Simulation summary

Calculations on V4C3 in C2/m with HSE06 yield a calculated VBM–CBM gap of 0.00 eV.

Calculations on Cu2SbPS8 in C2 with evGW0@r²SCAN yield a calculated VBM–CBM gap of 2.14 eV.

With HISS, we obtain for galena (PbS) in Fm-3m a calculated VBM–CBM gap of 0.99 eV. When it is measured, the band gap is 0.42 eV (NaCl type).

With HSE06, we obtain for LiScAuAl in F-43m a calculated VBM–CBM gap of 0.63 eV.

Calculations on WSn3S5Se3 in Pm with HISS yield a calculated VBM–CBM gap of 0.00 eV.

Calculations on MgHgIrCu3 in R3m with BEEF-vdW yield a calculated VBM–CBM gap of 0.00 eV.

Calculations on CaAl2Si2O8 in P-3 with GW (G0W0@r²SCAN) yield a calculated VBM–CBM gap of 8.12 eV.

With N12, we obtain for Sn3Ge5 in Cm (+3% biaxial strain in the (001) plane, other dimensions held) a calculated VBM–CBM gap of 0.00 eV.